Crystal & Space group & Method & Result \\
\hline
Rb$_{3}$Mg$_{2}$PbBi$_{3}$ & Pmmn, #59 & r2SCAN+rVV10 & formation energy -0.49 eV/atom \\
IrGe & C2/m & r2SCAN meta-GGA & shear modulus 92.6 GPa; Young's modulus 241 GPa \\